C (Fd-3m), sulfur–sulfur complex (SC–SC), q = +1, point group C_2h by RPBE at r2SCAN's lattice -> average distance between the other sulfur atom of the defect pair and 3 neighboring carbon atoms 1.709 Å, average distance between one of the two defect S atoms and 3 neighboring C atoms 1.709 Å